{"formula": "Ca2Mg2SeS3", "sg": "Amm2", "xc": "GGA-PBEsol", "remark": "doubtful: the cell and its end members may not have kept one structure", "enthalpy of mixing ΔH_mix from the Cmcm end members CaMgS2 and CaMgSe2 [meV/atom]": 7.654}